Y3Ni7Si2 [R-3m, no. 166] by DFT (r2SCAN) → single-crystal elastic constant C11 215 GPa, single-crystal elastic constant C12 100 GPa, single-crystal elastic constant C13 95.4 GPa, single-crystal elastic constant C33 255 GPa, single-crystal elastic constant C44 65.1 GPa, single-crystal elastic constant C14 13.9 GPa
TbB4 [P4/mbm, no. 127] by DFT (r2SCAN) → single-crystal elastic constant C11 466 GPa, single-crystal elastic constant C12 75.7 GPa, single-crystal elastic constant C13 34.6 GPa, single-crystal elastic constant C33 458 GPa, single-crystal elastic constant C44 118 GPa, single-crystal elastic constant C66 142 GPa
Sr4Pd3Sn [Pmm2, no. 25] by DFT (r2SCAN) → single-crystal elastic constant C11 47.0 GPa, single-crystal elastic constant C12 30.8 GPa, single-crystal elastic constant C13 27.4 GPa, single-crystal elastic constant C22 56.4 GPa, single-crystal elastic constant C23 31.1 GPa, single-crystal elastic constant C33 51.0 GPa
Ti2SbTe2 [R-3m, no. 166] by r²SCAN+rVV10 → single-crystal elastic constant C11 97.5 GPa, single-crystal elastic constant C12 24.6 GPa, single-crystal elastic constant C13 23.2 GPa, single-crystal elastic constant C33 51.2 GPa, single-crystal elastic constant C44 18.4 GPa, single-crystal elastic constant C14 -7.1 GPa
Sn5TeSe4 [C2/m, no. 12] by r²SCAN+rVV10 → single-crystal elastic constant C11 81.1 GPa, single-crystal elastic constant C12 47.8 GPa, single-crystal elastic constant C13 30.0 GPa, single-crystal elastic constant C22 94.9 GPa, single-crystal elastic constant C23 18.2 GPa, single-crystal elastic constant C33 105 GPa
CrV5(PO4)6 [P1] by r²SCAN+U → single-crystal elastic constant C44 62.1 GPa, single-crystal elastic constant C55 45.6 GPa, single-crystal elastic constant C66 54.7 GPa, single-crystal elastic constant C14 -8.9 GPa, single-crystal elastic constant C15 -7.8 GPa, single-crystal elastic constant C16 -11.4 GPa
SrIr2Zn5 [Immm, no. 71] by DFT (r2SCAN) → single-crystal elastic constant C44 11.8 GPa, single-crystal elastic constant C55 20.7 GPa, single-crystal elastic constant C66 37.8 GPa
C21H30AuF6Sb [R3, no. 146] by r²SCAN+rVV10 → single-crystal elastic constant C11 25.3 GPa, single-crystal elastic constant C12 11.4 GPa, single-crystal elastic constant C13 9.1 GPa, single-crystal elastic constant C33 20.3 GPa, single-crystal elastic constant C44 1.5 GPa, single-crystal elastic constant C14 -0.5 GPa
β-TeI by r²SCAN+rVV10 → single-crystal elastic constant C11 22.8 GPa, single-crystal elastic constant C12 12.7 GPa, single-crystal elastic constant C13 5.8 GPa, single-crystal elastic constant C22 44.9 GPa, single-crystal elastic constant C23 2.6 GPa, single-crystal elastic constant C33 34.7 GPa
NiRh4Al5 [P4/mmm, no. 123] by DFT (r2SCAN) → single-crystal elastic constant C11 325 GPa, single-crystal elastic constant C12 142 GPa, single-crystal elastic constant C13 159 GPa, single-crystal elastic constant C33 294 GPa, single-crystal elastic constant C44 124 GPa, single-crystal elastic constant C66 124 GPa
Ru4Al13 [C2/m, no. 12] by DFT (r2SCAN) → single-crystal elastic constant C11 276 GPa, single-crystal elastic constant C12 107 GPa, single-crystal elastic constant C13 59.8 GPa, single-crystal elastic constant C22 281 GPa, single-crystal elastic constant C23 89.2 GPa, single-crystal elastic constant C33 265 GPa
Mg14ZnVO16 [Pmmm, no. 47] by r²SCAN+U → single-crystal elastic constant C11 315 GPa, single-crystal elastic constant C12 95.9 GPa, single-crystal elastic constant C13 97.4 GPa, single-crystal elastic constant C22 313 GPa, single-crystal elastic constant C23 100 GPa, single-crystal elastic constant C33 312 GPa
Sc5MgZn4 [P4/mmm, no. 123] by DFT (r2SCAN) → single-crystal elastic constant C11 109 GPa, single-crystal elastic constant C12 52.4 GPa, single-crystal elastic constant C13 62.0 GPa, single-crystal elastic constant C33 78.9 GPa, single-crystal elastic constant C44 71.1 GPa, single-crystal elastic constant C66 58.8 GPa
CaAu2Ga2 [I4/mmm, no. 139] by DFT (r2SCAN) → single-crystal elastic constant C11 90.0 GPa, single-crystal elastic constant C12 66.7 GPa, single-crystal elastic constant C13 81.2 GPa, single-crystal elastic constant C33 117 GPa, single-crystal elastic constant C44 23.9 GPa, single-crystal elastic constant C66 20.3 GPa
CuSeO3 [P-1] by DFT (r2SCAN) → single-crystal elastic constant C44 15.0 GPa, single-crystal elastic constant C55 37.0 GPa, single-crystal elastic constant C66 23.3 GPa, single-crystal elastic constant C14 -3.7 GPa, single-crystal elastic constant C15 4.7 GPa, single-crystal elastic constant C16 7.1 GPa
AgScSe2 [R3m] by DFT (r2SCAN) → single-crystal elastic constant C11 92.7 GPa, single-crystal elastic constant C12 37.1 GPa, single-crystal elastic constant C13 46.9 GPa, single-crystal elastic constant C33 129 GPa, single-crystal elastic constant C44 9.6 GPa, single-crystal elastic constant C14 -4.3 GPa